With r²SCAN+rVV10, we obtain for TiCl4 adsorbed on aminated monoclinic HfO2 (001) with surface densities of 3.8 bridging NH2 and 3.8 bridging OH per nm² (coverage 0.95 per nm², intact) (remark: the surface is metastable, as it has a lower form) a shortest bond from adsorbate Cl to surface Hf of 2.84 Å, a shortest bond from adsorbate Ti to surface O of 1.88 Å, a shortest hydrogen bond (N-H···Cl, from the surface's H to the acceptor) of 2.35 Å and a largest change in Ti-Cl bond length on adsorption of 0.218 Å.